{"compound": "amorphous InGaZnO4", "system": "O atom (bonded to 1 In, 2 Ga and 1 Zn; 3.68 Å from the defect) at interstitial H (charge -1; as a hydroxyl; nearest metals Zn at 2.4 Å, Zn at 2.5 Å, Ga at 2.5 Å, Ga at 2.5 Å and In at 2.8 Å)", "method": "HSE06 on r2SCAN geometries", "remark": "such values missed their lab check; a learned potential made the glass; metals trap two of the electrons, and in HSE06 such forms are almost never as stable as charge +1; the sign means little, as η is near 1", "C_Q(¹⁷O) [MHz]": -2.76}